DFT results

MoSnPtS6 (Cm) / DFT-HSE06 (remark: doubtful) / calculated VBM–CBM gap: 0.3 eV
K<sub>5</sub>AgO<sub>2</sub>S (No. 123), in the unit cell of K<sub>5</sub>AuO<sub>2</sub>S / DFT-PBEsol / lowest ω<sub>opt</sub>(Γ) (< 0 if imaginary): 49.31 cm^-1
Mn2PtNi9 (P-3m1) / optB88-vdW (remark: doubtful: it includes the strain energy of another functional's geometry) / enthalpy of formation: -0.1 eV per atom
NbNiCo<sub>4</sub> (No. 216) / MACE-MPA-0 (machine-learned potential) / mean atomic volume: 12 A^3/atom
YInSc<sub>2</sub>Te<sub>2</sub> (No. 99) / DFT-r2SCAN / DOS near E<sub>F</sub> (about ±0.2 eV): 0.935 states/eV per atom
Hf<sub>3</sub>Ag (No. 123) / DFT-r2SCAN / mean atomic volume: 21 A^3/atom
LaRh<sub>2</sub>Li<sub>4</sub> (No. 139) / DFT-PBEsol / DOS near E<sub>F</sub> (about ±0.2 eV): 0.823 states/eV per atom
CsRbSn<sub>2</sub>F<sub>6</sub> (No. 38) / DFT-PBEsol / v<sub>t</sub> (polycrystal): 1.208 km s⁻¹ / elastic Debye temperature θ<sub>D</sub>: 142.7 K